* Y-doped layered hexagonal GaN (33.3% of cation sites, layers held flat), clamped to the wurtzite phase's (0001) plane at +3% biaxial strain, one quasi-random Ga32Y16N48 cell: r²SCAN+rVV10 (remark: not checked against measurements) relative energy with respect to the wurtzite film 221.4 meV per formula unit
* La-doped layered hexagonal Al0.75Sc0.25N (8.33% of cation sites, layers held flat), clamped to the wurtzite phase's (0001) plane at +1% biaxial strain, one quasi-random Al32Sc12La4N48 cell: HSE06 on r²SCAN+rVV10 geometries (remark: not checked against measurements) relative energy with respect to the wurtzite film 277.2 meV per formula unit